With BEEF-vdW, we obtain for a Li-on-Hg substitution (next to 2 Se and 2 Te) in Hg$_{4}$Cd$_{2}$Se$_{3}$Te$_{3}$ [Cm] (1 in 12) a theoretical energy separation between the highest filled and lowest empty states of 0.000 eV.

With TASK, we obtain for a Cu-on-Mg substitution (site 2 of 2) in ordered Mg$_{0.375}$Zn$_{0.625}$O [Fmm2] (1 in 6) a theoretical energy separation between the highest filled and lowest empty states of 1.103 eV.